r2SCAN gives a neutral antimony-on-indium antisite defect (next to 3 As and 1 Sb) in In2Al6AsSb7 (space group P3m1) (48-atom cell, from the pure elements) an energy of formation of 1.8 eV.